Task: estimate the SevenNet-l3i5 (machine-learned potential) result for LaY₂Co₄In₂ (space group C2/m).
Answer: enthalpy of formation -0.25 eV per atom

Task: estimate the PET-MAD-S 1.6 (machine-learned potential) result for Pb2BeCd3Se6 (space group P3m1).
Answer: enthalpy of formation -0.59 eV per atom

Q: What does r²SCAN give for La₂TaNbO₈ (space group P-1) (same cell size and shape as Lu₂TaNbO₈) (remark: doubtful)?
A: The directionally averaged hole effective mass (harmonic mean) is 1.177 mₑ.

Task: estimate the DFT-LDA result for HgZn₃S₂Se₂ (space group Pmm2).
Answer: conduction-band effective mass 0.09 mₑ